| compound | symmetry | case | method | remark | result |
|---|---|---|---|---|---|
| Ba4Pb2Ti4SnNb4O24(211) surface | P-42m | - | r2SCAN meta-GGA | perhaps lowered by a distortion | γ_surf 1.02 J m⁻² |
| CdIn2GeN4 | I-42m | - | r2SCAN meta-GGA | - | compression modulus 150 GPa |
| Na2SnGeI3Br3 | P2_1/m | - | a symmetry test for piezoelectricity | - | maximum thickness-extensional electromechanical coupling k_t² 0.0 %; maximum longitudinal piezoelectric strain coefficient 0.0 pC/N; magnitude of d33 along [001] 0.0 pC/N; e33,max 0.00 C/m2; highest e31,f of a substrate-clamped film 0.00 C/m2; piezoelectric voltage coefficient g33 along the direction of its maximum 0.0 mV m/N |
| SnGeSi2 | I212121 | (001) surface | r2SCAN meta-GGA | may be polar | γ_surf 1.04 J m⁻² |
| Pb2Ga4SiO10 | Fdd2 | - | r2SCAN meta-GGA | - | shear elastic modulus 17 GPa; Young's modulus 41 GPa |
| Nd(OH)2F(001) surface | P2_1/m | - | r²SCAN+rVV10 | - | γ_surf 0.62 J m⁻² |
| OsBeGe | P3112 | - | r²SCAN with the gap of HSE06, with independent particles | - | maximum principal index of refraction at λ = 1550 nm 4.47 |
| Rb3Cu5Se5 | Imm2 | - | r²SCAN+rVV10 | - | cell volume per atom 25.5 Å³ per atom |
| BP7O10N6 | P1 | (02-1) surface | r2SCAN meta-GGA | may be polar | γ_surf 1.29 J m⁻² |
| Cs4FeIrO6 | C2 | - | r²SCAN+U | - | highest magnetic moment on any atom 3.71 μB; μ_0M_s 0.00 T; E(lowest non-FM order) − E(FM) -1 meV per magnetic atom |
| Cu3TaTe3Se | R3m | - | HSE06 hybrid DFT | - | calculated smallest valence-to-conduction band separation at the same k-point 2.39 eV |
| Hf2TiO6 | Pbcn | - | HSE06 hybrid DFT | - | calculated smallest valence-to-conduction band separation at the same k-point 5.15 eV; calculated SOC-corrected band gap 5.12 eV |